Calculated properties

With DFT (r2SCAN), we obtain for Na2H2O [No. 11] a theoretical min. direct gap of 4.68 eV. Calculations on MgPdTe [F-43m] with r2SCAN+rVV10 yield a calculated density of 6.75 g/cm³, a formation energy ΔEcp relative to the most competing phases of 28 meV per atom, a cohesive energy of 3.66 eV per atom and a DOS at the Fermi level of 0.03 per eV per atom. Calculations on Ga5Pt3As [No. 119] with DFT (PBEsol) yield a volume of 18 Å³ per atom. Calculations on GaB2F7 [No. 1] with r2SCAN+D4 yield an E_f of -2.8 eV per atom. Calculations on lithium indium ditelluride [No. 23] with r2SCAN+rVV10 yield a calculated density of 4.98 g/cm³, a formation energy ΔEcp relative to the most competing phases of 140 meV per atom and a cohesive energy of 2.93 eV per atom. Experimentally, LiInTe2 (tetragonal, I-42d) has a density of 4.87 g/cm³. With DFT (PBEsol), we obtain for H3OMgF3 [No. 146] a net spin moment of 0.0 μ_B/atom. Calculations on ThSbAs [I4/mmm] with DFT (r2SCAN) yield an E_f of -1.1 eV per atom. Calculations on SnTiBa2O6 [No. 166] with DFT (r2SCAN) yield an E_f of -2.9 eV per atom. Calculations on InSr2N [No. 63] with DFT (r2SCAN) yield a transport spin polarisation Pt (negative for minority spin) of 0.0 %, a lowest intraband plasma frequency over all polarization directions of 0.81 eV, a highest plasma energy ħω_p calculated with r2SCAN of 3.69 eV, a ρ0λ of 33.7 10⁻¹⁶ Ω m², a best-axis resistivity scaling figure of merit ρ0 × λ of 17.5 10⁻¹⁶ Ω m² and a highest ρλ among the transport axes of 209.4 10⁻¹⁶ Ω m². Calculations on Sr2P2F13Cl [No. 5] with hybrid DFT (HSE06) yield a theoretical E_gap of 7.8 eV. With r2SCAN+rVV10, we obtain for BaZnGeF [P4/nmm] a width of the transparency window above the lowest plasmon of 0.04 eV, a width of the spectral range with hyperbolic behavior of 1.04 eV, a CIELAB chroma of 12, a CIELAB L* of 62, a CIELAB a* of 5 and a b* component in CIE L*a*b* color space of -11. With DFT (r2SCAN), we obtain for Rh2Ba6KAs [No. 164] a calculated density of 3.84 g/cm³ and a cohesive energy of 3.11 eV per atom.